First-principles data

Formula & Space group & Theory & Magnetization M [μ_B/atom] \\
\hline
MgHg2Se3 (magnesium mercury selenide) & Imm2 & r²SCAN+rVV10 & 0.00 \\
Sc-Mn compound ScMn5 & Amm2 & r2SCAN & 0.00 \\
TiTa2O7 (titanium tantalum oxide) & Pnma & r²SCAN+rVV10 & 0.00 \\
Ag2HfGeO5 & C2/m & r2SCAN & 0.00 \\
Mn-Co-Ni compound Mn2CoNi2 & C2/m & r2SCAN & 0.00 \\
Mg2CdSeS2 & Cmc21 & r²SCAN+rVV10 & 0.00 \\
Zr2CuSi (zirconium copper silicide) & I4_1md & r2SCAN & 0.00 \\
InGaS & P3m1 & r²SCAN+rVV10 & 0.00 \\
V3MnO (vanadium manganese oxide) & P4/mmm & r2SCAN & 0.44 \\
KNiO2 & C2/m & r²SCAN+U & 0.00 \\
Fe2Ni2Ir & C2/m & r2SCAN & 1.72 \\
Cu-Bi compound CuBi & P6_3/m & optB86b-vdW & 0.00 \\